Sr solute in Cu at 900 K; DFT (r2SCAN); ΔG_seg at grain boundaries -1.94 eV; minimum segregation energy -2.33 eV; solute misfit volume 20.6 Å^3
P63/mmc Li3P(0001) on P63/mmc InSe(0001); r2SCAN+rVV10 with HSE06 band edges; valence band discontinuity ΔEv (positive if higher in Li3P) 1.26 eV; conduction band discontinuity ΔEc (positive if higher in Li3P) 1.42 eV
TaB2(0001)/CaSO4(001); r2SCAN+rVV10 with HSE06 band edges (remark: this method failed a lab check: a barrier's change between two metals on one substrate); Ec − EF at the interface 3.48 eV; EF − Ev at the interface 4.74 eV
ScPdSb(110) on an AlGaAs2(112) [zincblende (110)] substrate; r2SCAN+rVV10 with HSE06 band edges; valence band discontinuity ΔEv (positive if higher in ScPdSb) 1.02 eV; conduction band discontinuity ΔEc (positive if higher in ScPdSb) -0.327 eV